At the GGA-PBEsol level, VTaGe4 [C2/m, No. 12] shows a lowest optical phonon frequency at Γ (imaginary shown as negative) of 132.8 1/cm.

At the r²SCAN level, Mg2Cd3SSe4 [R3m, No. 160] (+0.75% biaxial strain in the (0001) plane) shows a lowest optical phonon frequency at Γ (imaginary shown as negative) of 26.66 1/cm, a one-third of the trace of the high-frequency dielectric tensor of 5.342 and a long-wavelength index of refraction (isotropic average) of 2.311.